DFT results

Formula & Functional & Remark & Piezoelectric stress coefficient (e14) [C/m²] \\
\hline
sulvanite-type copper vanadium telluride & r2SCAN+rVV10 and r2SCAN & signs depend on the cell's orientation & -0.14 \\